We ran r2SCAN on ScMoGe (space group Pnma, orthorhombic) and found that its average Bader charge of Sc is 1.50 e, its average Bader charge of Mo is -0.13 e and its average Bader charge of Ge is -1.37 e.
When K₂PbCl₂F₂ (space group I4/mmm, tetragonal) is calculated with r²SCAN+rVV10, the me* (∥ ab) is 0.62 m₀ and the effective mass of electrons along the crystallographic c axis is 1.8 m₀.
We ran r2SCAN on Pa5Zr (space group C2/m) and found that its imaginary part of the dielectric constant due to interband transitions at 3 eV is 19 and its imaginary part of the dielectric constant due to interband transitions at 5 eV is 10.
We ran r2SCAN on ThSc₃Ru₄ (space group R3̄m, rhombohedral) and found that its interband ε2 averaged over 800–2500 nm is 43.
When AcFeTcO₆ (space group P312, trigonal) is calculated with r²SCAN+U, the conduction-band density-of-states effective mass is 5.9 m₀, the 300 K effective density of conduction-band states NC is 3.6e+20 per cm³, the separation between the lowest conduction band and the next one of the same spin is 0.14 eV, the hole eff. mass is 4.7 m₀, the density-of-states mass md* for holes is 6.5 m₀ and the effective DOS Nv (T = 300 K) is 4.2e+20 per cm³.
When BaVF₅ (space group C2/c, monoclinic) is calculated with r²SCAN+U, the avg. spin mag. moment per V (own + induced) is 2 Bohr magnetons.
When C₁₁H₁₁CdNO₅ (space group P1̄, triclinic) is calculated with r²SCAN+rVV10, the average Bader charge of N is -1.31 e, the average Bader charge of H is 0.08 e, the average Bader charge of Cd is 1.41 e, the average Bader charge of C is 0.48 e and the average Bader charge of O is -1.25 e.
We ran r²SCAN+rVV10 on CsFe₂Se₃ (space group Cmcm, orthorhombic) and found that its 5p-projected electron count per Cs site in the occupied bands is 6.0, its occupied Cs 5p band center relative to the valence band maximum is -7.98 eV, its 3d-projected electron count per Fe site in the occupied bands is 6.4, its occupied Fe 3d band center relative to the valence band maximum is -3.09 eV, its 4p-projected electron count per Se site in the occupied bands is 4.8 and its occupied Se 4p band center relative to the valence band maximum is -2.50 eV.
We ran r2SCAN on La5AuGa4Al15 (space group I4mm) and found that its 5d-projected electron count per La site in the occupied bands is 2.2, its EF-referenced center of mass of the occupied La 5d partial DOS is -2.48 eV, its 4f-projected electron count per La site in the occupied bands is 0.2, its EF-referenced center of mass of the occupied La 4f partial DOS is -1.45 eV, its 5d-projected electron count per Au site in the occupied bands is 9.5 and its EF-referenced center of mass of the occupied Au 5d partial DOS is -5.92 eV.
When Sr₂EuI₆ (space group C2/m, monoclinic) is calculated with r²SCAN+rVV10, the energy above the convex hull is 14 meV atom⁻¹, the cohesive energy (E_coh) is 3.57 eV per atom, the crystallographic density Dx is 4.48 g/cm^3 and the spin-orbit-corrected formation energy per atom is -1.881 eV per atom.
When Ba3Nb2O5S2 (space group I4/mmm) is calculated with r2SCAN, the CIELAB lightness is 34, the a* is -5, the color parameter b* is -16 and the C* value in CIELAB color space is 17.
When SrCa₆La (space group C2/m, monoclinic) is calculated with r2SCAN, the first-neighbor distance r(Ca–Ca) is 3.82 angstrom, the minimum Ca–La interatomic distance is 3.87 angstrom and the minimum Sr–Ca interatomic distance is 4.00 angstrom.